Calculated properties

At the r²SCAN level, Hf₂Pd₂In (P4/mbm) shows a net magnetic moment μ of 0.00 μB/atom.